We ran PBEsol+DMFT on orthorhombic LaRh₂Si₂ (Fmmm, orthorhombic) and found that its mass enhancement factor is 1.043.